{"formula": "non-polar orthorhombic (Pbcn) HfO2 with C on 3.12% of the anion sites and compensating vacancies on 3.12% of the O sites", "case": "stress-free, Hf32C2O60 cell", "xc": "r²SCAN+rVV10", "effective CN of Hf": 5.7, "mean Hf bond length [Å]": 2.082, "effective CN of O": 2.9, "mean O bond length [Å]": 2.082, "effective CN of C": 4.0, "mean C bond length [Å]": 2.124}